Calculated properties

When InAu₂Gd (Fm3̄m) is calculated with DFT (PBE), the modulus of rigidity (G) is 20 GPa and the modulus of elasticity is 55 GPa.